Calculated properties

At the PET-OMat-S (machine-learned potential) level, Mn₃CoSi₄ in R3, #146 shows an E_f of -0.5 eV/atom. At the MACE-MPA-0 (machine-learned potential) level, Sn2GeSiO8 in P2/m (+1.5% biaxial strain in the (001) plane) shows an E_strain of 4.660 meV atom⁻¹ and an avg. in-plane stress (+ = tension) of 4.598 GPa. According to r2SCAN, anatase titanium dioxide in I4₁/amd, #141 has a calculated Eg of 2.6 eV. Experimentally, it has a band gap of 3.28 eV (anatase, commercial powder, 9 m2/g). According to PBE, lithium thiogallate in P3m1, #156 has a G_VRH of 17.46 GPa, an E_Hill of 45.42 GPa, an elastic modulus C11 of 78.84 GPa, an elastic modulus C12 of 36.19 GPa and an elastic modulus C13 of 17.81 GPa.